DFT results

Ba2InPO6 (space group Fm-3m), +2.25% biaxial (001) strain at constant perpendicular cell length | HSE06 hybrid DFT | calculated E_g: 1.77 eV
Sr2FeO2F2 (space group I4/mmm), -2.4% axial strain in the [110] direction | r2SCAN meta-GGA | calculated E_g: 0.00 eV
Cs5AuO2Te (space group P4/mmm) | GW (G₀W₀@HSE06) | calculated E_g: 2.32 eV
HfNbTa2Ge2 (space group Cmcm) | HSE06 hybrid DFT | calculated E_g: 0.00 eV
Zr3NiCu2Al3 (space group P-62m) | HSE12s+SOC | calculated E_g: 0.00 eV
AuSeO3 (space group P-1) | r2SCAN+D3(BJ) | calculated E_g: 0.56 eV
ZrSe2 (space group R-3m), at a pressure of 3 GPa | r2SCAN0 | calculated E_g: 1.36 eV; vs measured: ZrSe2 (C6 (CdI2 type), P-3m1) at ambient pressure: optical gap = 1.2 eV (298 K)
AgCdAlTe3 (space group Cm) | HSE06 hybrid DFT | calculated E_g: 1.29 eV
BaCu2O2 (space group I41/amd), +2.25% shear strain between [001] and [100] | DSH+SOC | calculated E_g: 3.39 eV
CuRh2Al (space group Fm-3m) | r2SCAN meta-GGA | calculated E_g: 0.00 eV
MgPd5Te (space group P4/mmm) | r2SCAN meta-GGA | calculated E_g: 0.00 eV
LaTiCu2Ga (space group I-4m2) | HSE06 hybrid DFT | calculated E_g: 0.00 eV